Calculated properties

Crystal, Symmetry, Functional, Cohesive energy Ec [eV/atom]
TeAsI, P21/m, AFQMC, 2.373